Simulation summary

| Formula | Space group | System | Theory | Remark | Result |
|---|---|---|---|---|---|
| NaTaN2 | I-42d | - | DFT (LDA) | - | conduction-band effective mass 0.71 m_e |
| Fe2NiGa | F-43m | (110) surface, 4.0 Å film | hybrid DFT (HSE06) | doubtful | work function Φ 4.29 eV |
| (10-10) HfNiAuAl surface | P-3m1 | 7.3 Å film | DFT (r2SCAN) | - | work function Φ 4.11 eV |
| Ti3Pd4In2 | P-3m1 | - | MACE-MPA-0 (machine-learned potential) | - | bulk modulus B0 123 GPa |
| ScPtPd2 | P4/mmm | neutral V(Pt), 32-atom cell, from the pure elements | BEEF-vdW | doubtful: it includes the strain energy of another functional's geometry | formation energy E_f 1.84 eV |
| Na3Ba2SrAsSb2 | Amm2 | - | hybrid DFT (HSE06) | - | enthalpy of formation -0.98 eV per atom |
| TaSSe | - | 2D sheet | DFT (r2SCAN) | - | a 3.406 Å; separation of the outermost nuclei along the surface normal 3.202 Å |
| (100) AlBAs2 surface | P-4m2 | 9.1 Å film | DFT (r2SCAN) | - | EA 4.55 eV |